DFT results

According to transition-state theory on RPBE with r2SCAN+rVV10's prefactor, a single Cu adatom on Cu(110) at +3% biaxial strain (remark: not checked against measurements) has a hopping rate per path in the easiest direction at 25 °C of 2.6e+08 s⁻¹, a hopping rate per path in the easiest direction at 100 °C of 1.6e+09 s⁻¹, a hopping rate per path in the easiest direction at 250 °C of 1.3e+10 s⁻¹ and a hopping rate per path in the easiest direction at 400 °C of 4.1e+10 s⁻¹.